DFT-LDA predicts that CuAl2AsTe2 (I-4m2) has a formation enthalpy of -0.31 eV atom⁻¹.
HSE06 hybrid DFT gives TaNb<sub>7</sub>AlGaGe<sub>2</sub> (P1, triclinic) a formation enthalpy of -0.41 eV atom⁻¹.